DFT results

DFT (r2SCAN) gives a Mo_i center in ordered ZnSe0.25S0.75 [P-43m] (atomically ordered alloy) a nearest-neighbor Mo-S distance (charge state +3) of 2.61 Å, a nearest-neighbor Mo-S distance (charge state +2) of 2.65 Å, a nearest-neighbor Mo-Zn distance (charge state +1) of 2.61 Å, a nearest-neighbor Mo-Zn distance (charge state 0) of 2.56 Å and a nearest-neighbor Mo-S distance (charge state -1) of 2.45 Å.